Computed values

- scandium dioxide (ScO₂) (space group C2/m): r²SCAN lattice thermal conductivity along a at 300 K by the Boltzmann equation in r2SCAN 26.32 W/(m K), lattice thermal conductivity along b at 300 K by the Boltzmann equation in r2SCAN 24.51 W/(m K), lattice thermal conductivity along c at 300 K by the Boltzmann equation in r2SCAN 22.38 W/(m K), free path beyond which half of the heat is carried at 300 K by the Boltzmann equation in r2SCAN 27.0 nm, mean lattice thermal conductivity with one isotope of each element at 300 K by the Boltzmann equation in r2SCAN 24.42 W/(m K), share of the heat-carrying phonons' scattering that is by four-phonon collisions at 300 K by the Boltzmann equation in r2SCAN 3.8 %